LDA run on tetragonal TiSe2 in P4_2/mnm, no. 136 finished: DOS within ~0.2 eV of E_F = 0.209 states/eV per atom
CHGNet 0.3.0 (machine-learned potential) run on orthorhombic Al3Ni5 in Cmmm, no. 65, +3% equibiaxial strain in (010) (remark: doubtful: it relaxed to a cell whose proportions differ from the given one's by over 8%; without LO-TO splitting) finished: highest optical phonon frequency at Γ = 319 cm-1
HSE06+BSE run on orthorhombic ordered HfGe0.5Si0.5O4 in Cmm2, no. 35, in the Hf2SnSiO8 lattice finished: index of refraction at 589 nm (excitons included) = 2.073
LDA run on trigonal SnGaSb in P-3m1, no. 164 finished: second-order elastic constant C33 = 102.2 GPa, second-order elastic constant C44 = 27.07 GPa, ν_VRH = 0.255, empirically predicted hardness H_V = 4.435 GPa, aggregate compressional wave velocity V_P = 3.932 km/s, polycrystalline shear wave velocity = 2.256 km/s
SevenNet-l3i5 (machine-learned potential) run on rhombohedral ordered Mg0.2Zn0.8Se0.4Te0.6 in R3m, no. 160, under uniaxial strain of -2% in the [1-100] direction (remark: without LO-TO splitting) finished: highest optical phonon frequency at Γ = 264 cm-1
MACE-MPA-0 (machine-learned potential) run on trigonal ZnBeMgSe3 in P3m1, no. 156 (remark: without LO-TO splitting) finished: highest optical phonon frequency at Γ = 517 cm-1
vdW-DF-C09 run on rhombohedral YSbO3 in R3m, no. 160 finished: volume per atom = 17.4 Å^3/atom
BLYP+U run on cubic VAlO4 in F-43m, no. 216, -2% equibiaxial strain in (001) (remark: without LO-TO splitting) finished: highest optical phonon frequency at Γ = 1013 cm-1